We ran HSE12s on YAgAl (Pnma) and found that its calculated bandgap is 0.00 eV. We ran HSE06+D3 on gamma-InSe (R3m) (-2% uniaxial strain along [1-100]) and found that its calculated bandgap is 1.35 eV. Experiment gives unstrained InSe (γ, R3m) a band gap of 1.25 eV (single crystal, 298 K, PL peak energy, exfoliated multilayer flake about 20 nm thick, photoluminescence). We ran HSE06 hybrid DFT on rhombohedral KNbO3 (R3m) (-3% biaxial strain in the (11-20) plane) and found that its calculated bandgap is 3.47 eV. When VTiSi4 (F222, No. 22) is calculated with HSE06 hybrid DFT, the calculated bandgap is 0.00 eV. When Ti3InN (Pm-3m) (+1.2% biaxial strain in the (111) plane) is calculated with r2SCAN meta-GGA, the calculated bandgap is 0.00 eV. When Cs3KRb2O6 (Imm2, No. 44) is calculated with vdW-DF-C09, the calculated bandgap is 1.66 eV. We ran optB88-vdW on CaLaNi2Si4 (Amm2) and found that its calculated bandgap is 0.00 eV. We ran AM05 on HgZn2S2Te (P3m1) and found that its calculated bandgap is 0.00 eV.